Computed values

NbC (P4/mmm) by r2SCAN → net magnetic moment μ 0.0 μB per atom
tetragonal IPSe2Zn4 (#121) by HSE06 → computed bandgap 2.3 eV
triclinic Ca3Li6MgN8P2 (#1) by DD-RSH-CAM → computed DD-RSH-CAM minimum direct gap minus fundamental gap 0.00 eV
monoclinic LiO6SbSm2 (#14) by r2SCAN → cell volume per atom 12 Å^3/atom
LiGdHg16Be2Se20 (P1), (110) surface by r2SCAN+rVV10 → surface energy per unit area 0.4 J/m2
hexagonal C8In5Ti12 (#187) by r2SCAN → cell volume per atom 14 Å^3/atom
triclinic AgBa12InLu22O48 (#1) by HSE06 → computed bandgap 1.6 eV
monoclinic Cu12S12Si5Te12TiZn6 (#5) by r2SCANh → computed SOC-corrected band gap 1.41 eV, density 5.11 g/cm^3, decomposition energy (negative if stable) 62 meV per atom
Sc2Ta2W3Re2 (I4/mmm) by r2SCAN+rVV10 → shear modulus 98 GPa, Young's modulus E 248 GPa
W4Mo (I4/mmm), (105) surface by r2SCAN → surface energy per unit area 3.4 J/m2
Ba3PtAu2Al9 (P4/nmm) by a learned potential, on a structure that the potential relaxed and DFT didn't → MLIP-relaxed volume (no DFT relaxation) 22.22 Å^3/atom, E_f (MLIP energy and geometry, not DFT-relaxed) -0.529 eV atom⁻¹, energy relative to competing phases from a machine-learning potential, on a geometry optimized with the potential but not with DFT 32 meV per atom
cubic perovskite caesium magnesium fluoride by r2SCAN → shear modulus 43 GPa, Young's modulus E 107 GPa